crystal; symmetry; case; theory; volume per atom [Å³ per atom]
ordered In0.25Sc0.5Al0.25N; P-4m2; (001)-plane biaxial strain: +0.75%; r²SCAN; 13.7